Simulation summary

When gaseous Bi(NH2)2 (name: diamidobismuth) is calculated with binary-encounter-Bethe (BEB) theory on Hartree-Fock orbitals with an ωB97M-V threshold (remark: this method missed its lab check), the peak total electron-impact ionization cross section is 10.0 Å².